DFT results

With SCAN, we obtain for Ag4SiGeSe2S4 in Cm (remark: doubtful: it includes the strain energy of another functional's geometry) a ΔE_mix vs. Cm Ag4SiGeSe6 and Cm Ag4SiGeS6 of -16.86 meV/atom. With DFT (LDA), we obtain for Ag4SiGeSeS5 in Cm (remark: doubtful: it includes the strain energy of another functional's geometry) a ΔE_mix vs. Cm Ag4SiGeSe6 and Cm Ag4SiGeS6 of -6.200 meV/atom.